First-principles data

A surface Mo atom (bonded to 10 Mo, and to C and Al of the adsorbate; 0.1 Å above the adsorbate-free surface's top heavy atom) beside reacted AlMe2Cl (split into C2H6Al (on Mo) and Cl (on Mo)) on clean Mo(110) (areal coverage of 0.89 per square nanometer) was studied in r²SCAN on r²SCAN+rVV10 geometries (remark: other products may be lower), where its ground-state q_Bader(Mo) equals 0.07 e and its Bader charge of Mo with the core hole (hole charge included) equals -0.39 e.